First-principles data

[r²SCAN] Zr2IrAl (P21/m, no. 11): mean Bader basin volume (Zr) = 15.2 Å³, mean Bader basin volume (Ir) = 29.8 Å³, mean Bader basin volume (Al) = 16.4 Å³
[r²SCAN+rVV10] Sr(ClO4)2·4H2O (P-1, no. 2): field gradient Vzz (Sr) = 4.85 ×10²¹ V/m², field gradient's asymmetry (Sr) = 0.37, quadrupole coupling size (Sr) = 35.8 MHz, highest NQR line (Sr) = 5.89 MHz
[r²SCAN+rVV10] Na2ThSnTe4 (P2/m): mean Bader basin volume (Na) = 10.3 Å³, mean Bader basin volume (Th) = 24.2 Å³, mean Bader basin volume (Sn) = 25.4 Å³, mean Bader basin volume (Te) = 48.0 Å³
[r²SCAN+rVV10] La2Pd2Te (P4/mbm, no. 127): theoretical band gap with spin-orbit coupling = 0.00 eV